First-principles data

- α-cristobalite SiO2(101) surface with 4.9 single silanol groups per nm², O atom (in C2H6O2Si; bonded to C and Si; accepting an H bond from O; one of 2 alike) of the adsorbed product of the step O-Si(nPr)(OMe)2* + H → O-Si(OMe)2* + C3H8 (earlier: Si(nPr)(OMe)3 binds at O-H and loses OMe as MeOH), coverage 0.61 per nm²: r2SCAN+rVV10 (remark: the product may have lower forms) d_O-C 1.44 angstrom, d_O-Si 1.64 angstrom, accepted H-bond length (H···acceptor, O donor) 1.89 angstrom, height z (z = 0 at the top heavy atom of the adsorbate-free surface) 1.4 angstrom